Simulation summary

non-crystalline Ga2O3, Ga atom (bonded to 5 O; 2.35 Å from the defect) at interstitial H (charge +1; as a hydroxyl; nearest metals Ga at 2.3 Å, Ga at 2.6 Å, Ga at 2.7 Å, Ga at 2.8 Å and Ga at 2.9 Å) by HSE06 on r²SCAN geometries (remark: such values missed their lab check; a learned potential made the glass; includes a lasting rearrangement of the glass) -> C_Q(⁷¹Ga) 16.5 MHz